DFT results

According to ωB97X-D3(BJ), gas-phase ligand exchange between WO2Cl2 and SiH2I2 to form WO2ClI and SiH2ClI has an activation entropy at 298 K and 1 bar relative to the separated reactants on the singlet surface of -181.1 J/(mol K) and a ZPE(TS) − ΣZPE(isolated reactants) for the singlet path of 2.9 kJ/mol.
According to PBEsol, the band of the Si-O stretch of OH bonded to Si (mixed with the antisymmetric Si-O stretch of OH bonded to Si; the higher in wavenumber of 2 such; 3 modes per cell) at the reacting site after the step O-H* + HfCl4 → O-HfCl3* + HCl on α-quartz SiO2(0001) surface with 9.7 geminal silanols/nm² (1.4 nm² cell) (remark: such values missed their lab check in r2SCAN+rVV10; the product may have lower forms) has a harmonic band position averaged over modes with intensities as weights of 949 cm-1.
At the r2SCAN level, wurtzite ZnO alloyed with Ca at 8.33% of the cation sites ((0001) film at +3% biaxial strain, one quasi-random Zn44Ca4O48 cell, uniform polarization reversal through the layered hexagonal structure) (remark: not checked against measurements) shows a ferroelectric switching barrier of 98.0 meV per formula unit, an energy difference between the reversed and initial states at fixed dopant positions of 0.0 meV per formula unit and a switched charge density along c divided by two (P_s) of 66.5 μC/cm2.
At the PBEsol on HSE06 geometries level, the complex formed by a Zn dopant on a Ga site and a N dopant on an O site (ZnGa–NO) in β-Ga2O3 in C2/m (charge +2, spin 1, on the Ga site with 4 O at a mean 1.84 Å and the O site with 3 Ga at a mean 1.91 Å, about C1 symmetry, nucleus: Ga with 5 O at 1.89 to 2.04 Å, 2.44 Å from the atom with the most spin) (remark: the ground state is unsure; the isotropic part lacks core polarization) shows an isotropic hf interaction constant a of ⁶⁹Ga of 9.29 MHz and a ⁶⁹Ga anisotropic hyperfine parameter b (A∥ = a + 2b) of 4.20 MHz.